Computed values

At the r2SCAN meta-GGA level, Si in the symmetric tilt Σ3(111)/[1-10] GB of fcc Al (substituting for Al 2.3 Å from the boundary plane, one solute atom per 0.83 nm²) (remark: this method missed its lab check) shows an energy change on moving the solute from a substitutional site in bulk Al to the segregation site of 0.01 eV.